First-principles data

Q: What does SCAN give for IrIn5 intermetallic (I4/mcm, #140)?
A: The density of states N(E) averaged over approximately E_F ± 0.4 eV is 0.363 states/eV per atom.

Task: estimate the GGA-PBEsol result for the (110) surface of Ta3VW2 (P4/mmm) (4.5 Å film).
Answer: work function 4.66 eV